amorphous SiO2 with 4.1 OH per 100 Å² of surface, MoO2Cl2 adsorbed on a full inhibitor layer of CF3COOH (bound by CF3COOH + OH* → C2O2F3* + H2O; 3.4 per nm²), less one molecule per cell,, surface cell area 1.45 nm²
functional: ωB97M-V//r2SCAN+rVV10
remark: not checked against measurements; one patch of a glass that a learned potential made; the slab has a lower form
molecular adsorption energy (negative if bound): -0.76 eV

surface-fluorinated α-Al2O3(0001), 10.2 F nm⁻², ligand transfer F* + TiCl4 → Cl* + TiFCl3, which hands Cl to a top Al atom (originally bonded to 2 O and 2 F), 1.37 nm² supercell
functional: rev-vdW-DF2//r2SCAN+rVV10
remark: r2SCAN+rVV10 missed its lab check on barriers; a higher saddle may lie on the way; a lower path may exist; the starting site has a lower form
activation barrier (from the adsorbed state): 0.07 eV
transition-state energy (relative to the separated reactants): -0.56 eV
reverse barrier (from the adsorbed products): 0.14 eV
overall barrier (largest rise from any state to a later one, desorption included): 0.70 eV

interstitial C at the coincidence interface of Al3Sc(111) with Ta-terminated WC-type TaN(0001), one solute atom per 0.87 nm², matched at 1:4 surface cells, rotated by 0°, TaN strained by -1.6% and -1.6%
functional: GGA-PBEsol
remark: the same calculation in r2SCAN missed its lab check; an idealized interface, with no sites tried inside the TaN; a lower, rearranged form isn't counted; the conductor would break within itself first
Rice-Wang change in the work of separation per solute atom (negative if embrittling) (solute on the Al3Sc fracture surface): 0.09 eV

beta-Si3N4 (P63/m), interstitial Pt, net spin 1 μB at charge -1 and 0 μB at charge -2
functional: HSE06 + one-dimensional multiphonon theory
remark: one charge is never the lowest (negative U); such values missed their lab check badly, and real capture can be far faster
direct multiphonon capture cross-section at 300 K (electron capture at charge -1): 5.6e-20 cm²
direct multiphonon capture cross-section at 150 K (electron capture at charge -1): 5.7e-21 cm²
direct multiphonon capture cross-section at 450 K (electron capture at charge -1): 2.1e-19 cm²
direct multiphonon capture coefficient at 300 K (electron capture at charge -1): 7.7e-13 cm³/s
activation energy of the capture cross-section near 300 K (electron capture at charge -1): 0.08 eV

SiCl3N(C(CH3)(NCH3))(CH3) adsorbed on Si-terminated IrSi(011) (axes b < a < c)
functional: detailed balance with unit sticking on r2SCAN+rVV10//rev-vdW-DF2
remark: the same calculation in rev-vdW-DF2 missed its lab check on binding energies; a lower, chelated state may have been missed
log10 of the desorption rate constant in s⁻¹ (200 °C): 2.2
log10 of the desorption rate constant in s⁻¹ (300 °C): 5.2
log10 of the desorption rate constant in s⁻¹ (400 °C): 7.3

hydrogenated amorphous silicon carbonitride (SiCN:H) with 39% H (modelled as Si36N22C28H54), reaction Si-N + CH3OH → Si-OCH3 + H-N of one molecule with one Si-N bond, at one 1.77 Å bond picked as typical, with the attacked Si bonded to 1 N and 3 C, and the leaving N to 3 Si at angles of 113° and 119° to the bond
functional: PBE0-D3(BJ) on r2SCAN+rVV10 geometries
remark: the glass is a bond-switching model
computed gap of the cell at Γ (before the molecule comes): 5.49 eV
computed gap of the cell at Γ (with the molecule beside it, before it reacts): 5.54 eV
computed gap of the cell at Γ (at the transition state): 5.47 eV
computed gap of the cell at Γ (in the product): 5.49 eV

t-ZrO2 (100) slab in vacuum (P42/nmc, 6 cation layers), hkl relative to a 3.6 Å × 3.6 Å × 5.2 Å cell, unpassivated
functional: r2SCAN+rVV10
remark: not checked against measurements; the film left that phase as it relaxed, and what it became depends on the search
excess stress per face along the cell's 5.20 Å edge (positive if tensile): -5.28 N/m
excess stress per face perpendicular to the cell's 5.20 Å edge (positive if tensile): 7.91 N/m
magnitude of the shear excess stress per face along the cell's 5.20 Å edge: 0.04 N/m

wurtzite AlN with 4.17% Mg and 4.17% Ti on the cation sublattice, zero stress, one Al44Mg2Ti2N48 special quasirandom structure (SQS)
functional: DFT-LDA
remark: the same calculation in r2SCAN+rVV10 missed its lab check
optical permittivity perpendicular to c: 4.65
optical permittivity along c: 4.92

N occupying the oxygen site in amorphous 3:1:2 In-Ga-Zn oxide, O site with d(O–Zn) = 1.93, 2.22 Å and d(O–In) = 2.17, 2.26 Å in the defect-free cell, εF at CBM, μ = ½E(N2) and ½E(O2)
functional: HISS
remark: a learned potential made the glass; not checked against measurements, and a related check on crystals missed; a single hole may be bound too weakly; one site in one model
formation energy (charge 0): 4.90 eV

the gas-phase ion-pair formation e⁻ + COBr → CO⁺ + Br⁻ + e⁻
functional: r2SCAN-D4//ωB97X-D3(BJ)
remark: not checked against measurements
thermochemical threshold energy at 0 K: 10.85 eV

amorphous HfO2 with 6.7 OH per nm², reaction OH* + Si(nBu)(OH)3 → C4H11O3Si* + H2O (Si(nBu)(OH)3 = butyltrihydroxysilane), 1.19 nm² cell, gas at 10 Pa
functional: transition-state theory on rev-vdW-DF2//r2SCAN+rVV10
remark: not checked against measurements; one patch of a glass that a learned potential made; with estimated vibrations
Arrhenius activation energy of desorption of the gaseous product (250 °C): 0.88 eV
log10 of the rate constant of desorption of the gaseous product in s⁻¹ (250 °C): 8.0

fluorinated bixbyite Y2O3(111), with 3.1 F per nm², reaction Y* + 3 F* + SiCl4(g) → Y vacancy + YF2Cl(g) + SiFCl3(g) at a top Y atom (originally bonded to 3 O and 3 F), 1.94 nm² cell
functional: r2SCAN+rVV10
remark: this method missed its lab check on which materials etch
overall reaction energy per atom removed: 8.20 eV

gas-phase ligand-exchange reaction TaBr5 + SiH2Cl2 → TaBr4Cl + SiH2BrCl
functional: ωB97X-D3(BJ)
reaction entropy at 298 K and 1 bar: 13.9 J/(mol K)
zero-point contribution to the reaction enthalpy: 0.0 kJ/mol

P_Al at the Σ5 (210)[001] STGB in L1₂ Al3Sc, solute at the Al site with the most free volume, 1 atom per 1.12 nm²
functional: r²SCAN
remark: not checked against measurements
segregation energy from a substitutional site in bulk Al3Sc (negative if bound): -0.48 eV

Σ3 (111) symmetric tilt grain boundary about the [1-10] axis in CsCl-type RuAl, with Co substituting for Ru, number of solute atoms per unit GB area = 1.62 nm⁻²
functional: r²SCAN
remark: the functionals differ on the solute's moment
magnetic moment of the Co solute: 1.13 μB

gaseous C5Me5H, name: pentamethylcyclopentadiene
functional: r2SCAN-D4//ωB97X-D3(BJ)
remark: this method's mean absolute error is over its lab check's limit
vertical ionization energy: 7.01 eV